Simulation summary

## interfacial Pd in the Cu(111)/N-TiN(111) coincidence interface (N-terminated TiN), solute replacing the most open Cu atom, one per 0.66 nm², 4:3 surface-cell coincidence, 30° rotation, strain on TiN -2.4% and -2.4%
r²SCAN results
remark: not checked against measurements; an idealized interface, with no sites tried inside the TiN
segregation energy from a substitutional site in bulk Cu (negative if bound): 0.01 eV

## amorphous In-Ga-Zn oxide (In:Ga:Zn = 10:1:1), O atom (neighbours In at 2.11 Å (which has 5 O), In at 2.19 Å (6 O), In at 2.24 Å (5 O), In at 2.33 Å (6 O)), defect-free, quenched sample 1, 1 eV broadening, energy scale calibrated to ZnO's measured peak
r2SCAN with half a core hole results
remark: such values missed their lab check; a learned potential made the glass
onset of the O K-edge absorption (where the cross-section reaches 0.25 Mb): 531.19 eV
centroid of the O K-edge absorption (over 528 to 548 eV): 538.22 eV
peak energy of the O K-edge absorption (1st of 2 peaks): 533.7 eV
peak energy of the O K-edge absorption (2nd of 2 peaks): 538.0 eV

## N₂* → 2 N* on Al/Ir-terminated IrAl(110)
harmonic transition-state theory on RPBE//rev-vdW-DF2 results
remark: a much lower path may exist
log10 of the forward rate constant in s⁻¹ (200 °C): -23.0
log10 of the forward rate constant in s⁻¹ (300 °C): -16.9
log10 of the forward rate constant in s⁻¹ (400 °C): -12.6
log10 of the backward rate constant in s⁻¹ (300 °C, per site at unit coverages): -4.0
log10 of the reaction probability per collision from the gas (300 °C): -31.1

## bare Pt(111) surface, one impact of a neutral 6.8 eV Xe atom, configuration of maximum force on the projectile, approach at 30° from perpendicular, extrapolated incoming path passing two first-layer Pt atoms at 1.11 and 1.77 Å, target temperature 0 K
PBEsol on r2SCAN geometries results
remark: not checked against measurements; one trajectory, not a mean
potential energy (relative to the slab at rest and the projectile far away): 3.21 eV

## hydroxylated (-111) face of monoclinic-phase HfO₂ bearing 2.3 terminal and 2.3 bridging OH groups per square nanometer, surface Hf atom (bonded to 6 O, and to C of the adsorbate; 1.6 Å below the adsorbate-free surface's top heavy atom) beside intact adsorbed AlEt3, 0.76 nm⁻² coverage
r2SCAN ΔSCF on r2SCAN+rVV10 geometries results
remark: its lab check passed, but had no case like this; its calibration, in a metal, may not carry over; a bond of the surface opens; less sure for a transition metal in a compound
core-level Hf 4f7/2 binding energy (from the vacuum level of the adsorbate-free surface, calibrated to one measured line): 21.35 eV

## nitrogen dangling bond (two silicon neighbors) with added hydrogen close to the interface between Si₃N₄ and (001) silicon, 0.7 Å from interface 1 on the Si side
r²SCAN results
remark: one site in one model; shallow levels aren't counted; a lower structure may be missing
stable charge across the gap of Si: 0.00 e

## cubic indium oxide, oxygen self-interstitial, charge +2, C1 symmetry, local vibrational mode: the highest of 2
RPBE at r2SCAN's lattice results
remark: its lab check passed, but had no case like this
harmonic wavenumber: 863 cm-1

## dissociation step *(CH₃)₂NNH₂ → *N(CH₃)₂ + *NH₂ on the (111) facet of Cu
optB88-vdW//rev-vdW-DF2 results
remark: not checked against measurements
reaction energy (each species adsorbed separately): -0.50 eV